Computed values

- tetragonal TiSiC2 (P-4m2): r²SCAN V/N 11.8 Å³ per atom
- rhombohedral TiSi3C4 (R3m), at 8 GPa: PET-MAD-S 1.6 (machine-learned potential) V/N 10.6 Å³ per atom
- orthorhombic HfPb2GeO8 (Pmmm): r2SCAN+rVV10 V/N 12.4 Å³ per atom
- orthorhombic Mg2Cd2SeTe3 (Amm2): PBEsol V/N 32.0 Å³ per atom
- MgY2Ni2 (Immm), at 1.5 GPa: PBEsol V/N 18.9 Å³ per atom
- orthorhombic MnFe2 (Cmcm), +2.4% biaxial strain in the (100) plane: HSE06 V/N 10.1 Å³ per atom
- monoclinic SbS2 (C2/m), -1% biaxial strain in the (001) plane: SCAN+rVV10 V/N 22.9 Å³ per atom
- tetragonal beryllium telluride (P4_2/mnm), at 1 GPa: vdW-DF2 V/N 24.8 Å³ per atom
- MgScCu2 (Fm-3m), -2% biaxial strain in the (111) plane: PBEsol V/N 15.3 Å³ per atom
- InSnSb (P63mc), -2.4% uniaxial strain along [0001]: PBEsol V/N 28.7 Å³ per atom
- Ba2NF (R-3m): r²SCAN V/N 22.9 Å³ per atom
- orthorhombic Ga4AlP2N2Sb (Imm2): PBEsol V/N 17.2 Å³ per atom